{"compound": "RhPtPdSn", "space_group": "Pmmm, No. 47", "system": "point defect Pd(Pt) (q = 0), supercell size: 32 atoms, reference: pure elements", "method": "BLYP", "remark": "doubtful: it includes the strain energy of another functional's geometry", "E_form [eV]": -0.07}
{"compound": "ZnIn5Te8", "space_group": "C2, No. 5", "system": "point defect v(Te) (q = 0) (site 2 of 4), supercell size: 28 atoms, reference: pure elements", "method": "LDA", "remark": "doubtful: it includes the strain energy of another functional's geometry", "E_form [eV]": 1.05}
{"compound": "HfRh4Ga3", "space_group": "P4/mmm", "method": "SOGGA", "density of states within about 0.4 eV of the Fermi energy [states/eV per atom]": 0.370}
{"compound": "Sc4As2SbSe", "space_group": "P2/m, No. 10", "method": "PBEsol", "density of states within about 0.4 eV of the Fermi energy [states/eV per atom]": 0.324}
{"compound": "Pt5InGe", "space_group": "P4/mmm, No. 123", "system": "point defect v(Pt) (q = 0) (12-fold site), supercell size: 28 atoms, reference: pure elements", "method": "WC", "remark": "doubtful: it includes the strain energy of another functional's geometry", "E_form [eV]": 0.82}
{"compound": "BaGa4O7", "space_group": "Pmn21, No. 31", "system": "point defect Ge(Ga) (site 1 of 2), dopant: Ge, 6.25%", "method": "r2SCAN", "unit-cell edge length a [Å]": 13.12, "lattice parameter b [Å]": 5.252, "lattice constant c [Å]": 5.019, "mean dopant–neighbour distance over the 4 closest atoms [Å]": 1.769, "ΔV_atom/V_atom [%]": 1.078}
{"compound": "Zr3Ti3Ge2Si", "space_group": "P-62m, No. 189", "method": "r2SCAN", "density of states within about 0.4 eV of the Fermi energy [states/eV per atom]": 0.643}
{"compound": "ZnO (zinc oxide)", "space_group": "Pbca, No. 61", "system": "(010) facet, 9.6-Å-thick slab", "experimental value": "ZnO (P63mc): ionisation energy 7.47 eV (valence band maximum relative to vacuum)", "method": "vdW-DF2", "VBM depth below vacuum [eV]": 6.36}